Within DFT (r2SCAN), interstitial Cr at the 90° Shockley partial in Si (Fd-3m, cubic) (Burgers vector 1/6⟨112⟩, line along ⟨110⟩, glide plane (111), core structure: glide set, with the single-period reconstruction, one defect per 15.4 Å of line) (remark: this method missed its lab check; the clean core has a lower form, which was corrected for) is found to have a binding energy to the dislocation in charge state +1 (positive = attractive) of 0.37 eV and a binding energy to the dislocation in charge state 0 (positive = attractive) of 0.67 eV.